Calculated properties

[LC-ωPBE] NaBS2 [R-3c], Pb substituting for Na, 8.33% Pb (remark: doubtful): calculated widest gap near the Fermi level = 4.216 eV, calculated gap between filled and empty levels = 4.216 eV